Computed values

MgZrRuRh (P4mm, tetragonal), Cu substituting for Mg, 1 in every 8 substituted by r2SCAN+rVV10 (remark: doubtful: it includes the strain energy of another functional's geometry) -> energy of substitution 1.22 eV
La₃Ru (Pnma, orthorhombic), Zr substituting for La (site 1 of 2), Zr doping level: 4.17% by AM05 -> N(E) within ~0.4 eV of E_F 1.175 states/eV per atom
CaSO₄ (anhydrous calcium sulfate) (I4₁/a, tetragonal), Ag substituting for Ca, 1 in every 8 substituted by HSE06 (remark: doubtful: it includes the strain energy of another functional's geometry) -> energy of substitution 8.89 eV
TaCo3 (P63/mmc), (0001) surface, 6.2 Å film by HSE03 -> net magnetization 0.61 μ_B/atom